DD-r2SCAN predicts that the B_C-Mg_Si complex in 4H-carborundum (P6_3mc) (on the hexagonal site of Si and the quasi-cubic site of C, net spin 2 μB at charge +1 and 1 μB at charge 0, in a metastable form at charge +1) (remark: one charge is never the lowest (negative U); such values missed their lab check) has a relaxation energy in charge state +1, from the equilibrium geometry of charge state 0 of 0.29 eV, a Huang–Rhys factor in charge state +1, starting from the geometry of charge state 0 of 4.5, an effective phonon energy ħΩ in charge state +1, along the +1/0 configuration coordinate of 52 meV, a relaxation energy in charge state 0, from the equilibrium geometry of charge state +1 of 0.34 eV, a Huang–Rhys factor in charge state 0, starting from the geometry of charge state +1 of 4.9 and an effective phonon energy ħΩ in charge state 0, along the +1/0 configuration coordinate of 61 meV.
HISS predicts that a N_O center in hafnium(IV) silicate (I4_1/amd) (net spin 1 μB at charge +4 and 2 μB at charge +3) (remark: it has rearranged away from the named sites; the same atoms are lower as another defect; one charge is never the lowest (negative U); the spin is unsure; from an extrapolated curve; such values missed their lab check) has a relaxation energy in charge state +4, from the equilibrium geometry of charge state +3 of 4.59 eV.
HISS predicts that the Pt_Si-S_Si complex in elemental silicon (net spin 1 μB at charge +1 and 2 μB at charge 0) (remark: the spin is unsure; such values missed their lab check) has a relaxation energy in charge state +1, from the equilibrium geometry of charge state 0 of 0.14 eV, a Huang–Rhys factor in charge state +1, starting from the geometry of charge state 0 of 6.2, an effective phonon energy ħΩ in charge state +1, along the +1/0 configuration coordinate of 23 meV, a relaxation energy in charge state 0, from the equilibrium geometry of charge state +1 of 0.14 eV, a Huang–Rhys factor in charge state 0, starting from the geometry of charge state +1 of 6.0 and an effective phonon energy ħΩ in charge state 0, along the +1/0 configuration coordinate of 22 meV.
HISS predicts that Sn on Ga's site next to a vacancy of In in InGaZnO4 (P2/m) (with its cations ordered, on the In site with 6 O neighbours at a mean 2.19 Å, net spin 1 μB at charge -1 and 0 μB at charge -2) (remark: the same atoms are lower as another defect; such values missed their lab check) has a relaxation energy in charge state -1, from the equilibrium geometry of charge state -2 of 1.27 eV, a Huang–Rhys factor in charge state -1, starting from the geometry of charge state -2 of 39, an effective phonon energy ħΩ in charge state -1, along the -1/-2 configuration coordinate of 28 meV, a relaxation energy in charge state -2, from the equilibrium geometry of charge state -1 of 1.37 eV, a Huang–Rhys factor in charge state -2, starting from the geometry of charge state -1 of 37 and an effective phonon energy ħΩ in charge state -2, along the -1/-2 configuration coordinate of 33 meV.